Calculated properties

The etch step (*O)3SnF + H2O(g) → (*O)2SnF(OH)···*OH (H2O adding across the Sn-O back bond; Sn in place of the reacting Si atom) on α-cristobalite SiO2(101) with 4.9 single silanols per nm² (1.63 nm² cell) was studied in r2SCAN+rVV10 (remark: charges from the smooth valence density), where its q_Bader(TS) summed over the atoms from the gas equals 0.08 e and its total Bader charge Q of the gas-derived atoms in the adsorbed-product structure equals 0.12 e.
Within transition-state theory on rev-vdW-DF2//r2SCAN+rVV10 (no better than guessing on published processes), the initial uptake of HfCl4 after the inhibitor pyrrole (100 Pa; a full layer wherever it stays) on bare Cu(111) as against amorphous HfO2 with 6.7 × 10¹⁴ OH/cm² (P_prec = 10 Pa) (remark: this method missed its lab check on sticking probabilities; first steps on ideal surfaces, not a film's selectivity; one patch of a glass that a learned potential made; the limits are for a further step that takes 1 s or no time; this approach missed its lab check on selectivity; uptake on Cu(111) is rough; uptake on HfO2 is rough) is found to have a lower bound on log10 of the ratio of uptake rates, Cu(111) to HfO2, at 150 °C of -8.8 and a log10(uptake rate on Cu(111) / uptake rate on HfO2) at 150 °C, upper limit of 0.0.
Within r2SCAN+rVV10, a freestanding HfO2 membrane with (001) faces and 2 cation layers, derived from the tetragonal P42/nmc polymorph (indexing cell: 3.6 × 3.6 × 5.2 Å, surface substitution: O → 2 F, count on each face: 2 per 25 Å² cell) (remark: not checked against measurements; the film left that phase as it relaxed, and what it became depends on the search; the bare film was held to its symmetry) is found to have a ΔE_rxn per O exchanged for 2 F (clean-slab reference, HF consumed, H2O formed, negative if favored) of -2.433 eV.
the reaction Ru(cod)* → Ru* + cod* on Ru(0001) (cod: 1,5-cyclooctadiene) was studied in RPBE//rev-vdW-DF2 (remark: this method puts whole depositions too far uphill), where its reaction energy E_rxn, non-interacting separate adsorbates equals 0.63 eV.
An O atom (bonded to 2 Ga and 1 Zn; 2.80 Å from the defect) at an O vacancy (charge +2; the missing O was bonded to 2 In and 1 Ga; nearest metals In at 2.5 Å, In at 2.6 Å, Ga at 2.6 Å, Ga at 3.2 Å and Zn at 3.2 Å) in amorphous InGaZnO4 (cooled at 3 K/ps) was studied in r2SCAN (remark: such values missed their lab check; a learned potential made the glass), where its ¹⁷O NMR quadrupolar coupling parameter C_Q equals 5.32 MHz and its quadrupole asymmetry parameter η equals 0.87.
Sulfur at a substitutional site next to carbon at an interstitial site in diamond cubic Si (charge +1, spin 1/2, about Cs symmetry, nucleus: Si with 4 Si at 2.35 to 2.36 Å, 3.37 Å from the atom with the most spin, mean of 2 alike) was studied in r2SCAN on HSE06 geometries, where its spin density integrated over the atom's Voronoi cell equals 0.032 electrons.
CH2 adsorbed on Ir(111) precovered with 5.8 I per nm² (1.03 nm² cell) was studied in r2SCAN+rVV10//rev-vdW-DF2 (remark: the same calculation in rev-vdW-DF2 missed its lab check on clean surfaces; an adsorbed state may be short-lived), where its formation energy ΔEf with respect to gaseous CH4 and H2 equals 1.13 eV and its shift in adsorption energy vs. the clean surface (positive if weaker) equals 0.49 eV.
gaseous IrH3 (name: iridium trihydride) was studied in ωB97X-D3(BJ), where its ω_harm (mode 1 of 6, numbered by increasing wavenumber) equals 755 cm-1, its ω_harm (mode 2 of 6, numbered by increasing wavenumber) equals 756 cm-1, its ω_harm (mode 3 of 6, numbered by increasing wavenumber) equals 759 cm-1, its ω_harm (mode 4 of 6, numbered by increasing wavenumber) equals 2431 cm-1, its ω_harm (mode 5 of 6, numbered by increasing wavenumber) equals 2431 cm-1 and its ω_harm (mode 6 of 6, numbered by increasing wavenumber) equals 2483 cm-1.
W substituting for Al at the Σ5 (310)[001] symmetric tilt grain boundary in CsCl-type RuAl (substituting for Al 2.6 Å from the boundary plane, one solute atom per 0.84 nm²) was studied in r2SCAN (remark: not checked against measurements), where its ΔE_seg from a substitutional site in bulk RuAl (negative = attractive) equals 0.63 eV.
CHC on Si-terminated RhSi(011) (MnP prototype, axes b < a < c) was studied in rev-vdW-DF2, where its net atoms-in-molecules (AIM) charge of the adsorbate equals -1.68 e, its work function shift on adsorption at 1 adsorbate per 1.58 nm² equals -0.09 eV and its top harmonic vibrational frequency of the adsorbed species equals 3058 cm-1.
Within BEEF-vdW on rescaled rev-vdW-DF2 geometries, Ti-doped Mo(100) (one substitutional Ti in the topmost layer) (remark: the same calculation in rev-vdW-DF2 missed its lab check on pure metals; a whole plane shifted sideways, so it may depend on the slab's size) is found to have a substitution energy E_sub (Ti on the Mo site, elemental solid reference states) of -0.97 eV and a solute segregation energy (zero at the corresponding site 4.6 Å deep, negative where this site is more stable) of -0.44 eV.
Within r2SCAN+rVV10, vacancy-compensated Mg-doped Hf0.5Zr0.5O2 (monoclinic, P21/c) with 3.12% Mg on cation sites and 1.56% vacancies on O sites (Zr16Hf15MgO63 SQS supercell, one configuration, matched to the polar phase's (001) plane at -1% biaxial strain, own lowest-energy orientation) (remark: not checked against measurements) is found to have a ⟨ε^S⟩, static relative permittivity of 17.7, an ε⊥ at constant strain (long axis ∥ film normal, twofold axis in the film plane) of 15.2, an average high-frequency dielectric constant ε∞ of 4.69, a minimum principal value of the static relative permittivity tensor at fixed strain of 14.8, an intermediate principal value of the clamped static dielectric tensor of 18.8 and a greatest principal value of the static relative permittivity tensor at zero strain change of 19.5.
Within r2SCAN on HSE06 geometries, nitrogen at an interstitial site in ordered Hf0.5Zr0.5O2 (space group Pc) (polar orthorhombic phase, Hf and Zr in alternate (001) planes, charge -2, spin 1/2, about C1 symmetry, nucleus: O with 1 N at 2.05 Å, 3 Zr at 2.12 to 2.75 Å and 1 Hf at 2.14 Å, part of the defect, 2.05 Å from the atom with the most spin) (remark: this charge is never the stable one; the sign means little, as η is near 1) is found to have a quadrupolar coupling constant χ of oxygen-17 of -2.78 MHz.
Within r2SCAN-D4//ωB97X-D3(BJ), the gas-phase dissociative ionization e⁻ + RuOF → RuO⁺ + F + 2 e⁻ (remark: not checked against measurements; a ground state's spin is unsure) is found to have a thermochemical threshold at 0 K of 13.64 eV.
the tetragonal (P42/nmc) phase of HfO2 doped with Tb on 12.5% of cation sites, with 3.12% of the O sites vacant for charge compensation (σ = 0, single SQS configuration, Hf28Tb4O62) was studied in PBEsol (remark: not checked against measurements; the tetragonal cell is distorted, and is tetragonal only on average; the cell is held, and may deform if free), where its average high-frequency dielectric constant ε∞ equals 5.05.
A zinc-on-magnesium substitution in MgO (magnesium oxide) (space group Fm-3m) was studied in DD-RSH-CAM, where its most positive thermodynamically stable charge state equals 1 e and its lowest thermodynamically stable charge state equals 0.00 e.
A magnesium-on-titanium substitution in rutile (TiO2) (charge -2, atom: O with 2 Ti at 1.87 to 1.88 Å and 1 Mg at 2.04 Å, 2.0 Å from the defect) was studied in r2SCAN, where its O Bader charge q (ground state) equals -1.19 e and its change in O Bader charge relative to the perfect crystal equals -0.02 e.